formula & system & method & remark & ¹⁷O quadrupolar coupling constant C_Q [MHz] & electric field gradient asymmetry parameter \\
\hline
amorphous InGaZnO4 (cooled at 3 K/ps) & O atom (bonded to 1 Ga and 3 Zn; 3.77 Å from the defect) at interstitial H (charge -1; as a hydroxyl; nearest metals Zn at 2.3 Å, Zn at 2.5 Å, In at 2.6 Å, In at 2.6 Å and Ga at 3.0 Å) & r2SCAN & such values missed their lab check; a learned potential made the glass; it may ionize in a larger cell; metals trap two of the electrons, and in HSE06 such forms are almost never as stable as charge +1 & 2.98 & 0.63 \\